ferroelectric orthorhombic O2Zr, Pt replacing Zr by DD-RSH-CAM => minimum Pt–O interatomic distance in charge state -1 2.02 Å, off-center displacement of Pt (charge state -1) 0.30 Å, minimum Pt–O interatomic distance in charge state -2 1.96 Å, off-center displacement of Pt (charge state -2) 0.92 Å, minimum Pt–O interatomic distance in charge state -4 1.99 Å, off-center displacement of Pt (charge state -4) 1.27 Å
amorphous In-Ga-Zn-O (In:Ga:Zn = 2:2:1), O atom (bonded to 2 Ga and 1 Zn at 1.80 to 1.92 Å), no defects, quench #7 by DFT (r2SCAN) (remark: such values missed their lab check; a learned potential made the glass) => ¹⁷O quadrupole coupling constant (C_Q) 4.96 MHz, asymmetry parameter η of the electric field gradient tensor 0.61